DFT results

We ran r²SCAN on the random-alloy phase of SrWxMo1−xO4 (x = 0.9) (I4_1/a, #88) and found that its cell volume per atom is 14.7 A^3/atom.
We ran r2SCAN+rVV10 on the random-alloy phase of AgInxAl1−xTe2 (x = 0.5) (I-42d, #122) and found that its cell volume per atom is 31.8 A^3/atom.